## Ba2OTe in P4/nmm
PBEsol results
hole mass (harmonic mean over directions): 0.669 m_e
median energy of the optical transitions: 5.130 eV